Computed values

crystal & symmetry & system & functional & result \\
\hline
Ga$_3$Mo & P4$_2$/mnm & Al at the Ga position (3-fold site), site fraction 1/24 & PBEsol & theoretical HOMO-LUMO gap 0.000 eV \\
Al$_7$Ag$_2$CaSr$_2$ & C2/m & Cd at the Al position (6-fold site), site fraction 1/21 & PBEsol & ΔE$_{sub}$ 0.15 eV \\
In$_8$Mg & - & (001) film, ~10 Å thick, outermost In replaced by Cd & PBEsol & nearest-neighbor distance averaged over all atoms 3.112 Å; distance between the outermost atomic planes 7.325 Å; distance from a substituted site to the nearest host atom in the film 3.136 Å \\
Pt$_3$CoFe$_2$ & P4/mmm & - & PBEsol+DMFT & maximum long-time d-shell magnetic moment in the paramagnetic phase 2.672 μB; largest instantaneous d-shell magnetic moment 2.879 μB \\
TaWMo2 & Imm2 & - & PBEsol & formation energy per atom -0.12 eV/atom \\
D019 WIr3 & P63/mmc & Y substituting for W, 16.7% Y & HSE06 & N(E) within ~0.4 eV of E$_F$ 0.356 states/eV per atom \\
Cu2ZnSnS4 & I-4 & Si substituting for Sn, 12.5% Si & DD-r²SCANH & theoretical widest gap in the density of states around E$_F$ 1.509 eV; theoretical HOMO-LUMO gap 1.509 eV \\
Mg2CdZn2Se5 & Imm2 & (100) surface, 6.2 Å film & LDA & theoretical band gap E$_g$ 1.97 eV \\
ordered Mo$_{0.5}$W$_{1.5}$S$_3$ & Pm & - & SOGGA11 & formation energy per atom -0.56 eV/atom \\
Cu$_4$Ag$_5$ & Fmm2 & (010) facet, 17.6 Å thick film & r²SCAN+SOC & electron work function 4.28 eV \\
Sn$_3$Cu$_7$Pd$_2$ & Imm2 & - & r²SCAN & theoretical band gap E$_g$ 0.00 eV \\
Sc3CuZn3Si2 & P31m & neutral Zn-on-Si antisite, 27-atom cell & r²SCAN & avg. 1NN radial relaxation around the defect (+ outward, − inward) 0.007 Å; largest displacement of a host atom 0.016 Å \\